Calculated properties

At the GGA-PBEsol level, intermetallic Ti3Ni8Zn5 (space group No. 221) shows a computed VBM–CBM gap of 0.00 eV.

At the HSE level, the silver manganese gallium telluride AgMn2GaTe4 (space group No. 5) shows a computed VBM–CBM gap of 1.40 eV.

According to HSE, CsKAg4Te2Se (space group No. 12) has a computed VBM–CBM gap of 0.62 eV.

At the r2SCAN+rVV10 level, the rhodium zinc antimonide RhZn3Sb3 (space group No. 12) shows a computed VBM–CBM gap of 0.00 eV.